Computed values

formula	symmetry	theory	ΔHf [eV atom⁻¹]
CaMnGe2	P21/m	r2SCAN meta-GGA	-0.43